Computed values

Calculations on AlLaLi2O4 [I-42m] with r2SCAN+D3(BJ) yield a lowest Γ-point phonon frequency excluding acoustic modes (imaginary reported as negative) of 188.3 cm^-1, an orientationally averaged electronic relative permittivity ε_r,∞ of 3.551, a zero-frequency electronic refractive index (directional average) of 1.884 and a birefringence Δn (n_e − n_o) of 0.039.

Calculations on Tl2Ga3P3S3 [Pm] with r2SCAN+SOC yield a hole conductivity effective mass (directional harmonic mean) of 1.038 mₑ.

With PBEsol, we obtain for RbSnSb [P3m1] a cell volume per atom of 37.7 Å^3/atom.

Calculations on CaNiPdSi2 [I-4m2] with MS-B86bl yield an average DOS within approximately ±0.2 eV of the Fermi level of 0.543 states/eV per atom.

Calculations on AuPtTiZn [I-4m2] with r2SCAN yield an average DOS within approximately ±0.2 eV of the Fermi level of 0.672 states/eV per atom, a Fermi velocity averaged over the Fermi surface of 4.477 10⁵ m/s, a Drude ħω_p (rms average over x, y and z) of 4.987 eV, an ω_p ∥ c of 4.974 eV, a direction-averaged ρλ of 9.799 10⁻¹⁶ Ω m² and an ab-plane ρ × λ of 9.774 10⁻¹⁶ Ω m².

Calculations on C4Mo3Nb5 [Cm] with HSE06 yield an E_f of -0.48 eV atom⁻¹.

Calculations on GaSc4N5 [I-4] with r2SCAN yield a hole conductivity effective mass (directional harmonic mean) of 2.734 mₑ and an ω_max(Γ) of the simulation cell of 608.5 cm^-1.

Calculations on ordered In0.8Ga0.2As0.2Sb0.8 [R3m] with HISS yield a cell volume per atom of 31.8 Å^3/atom.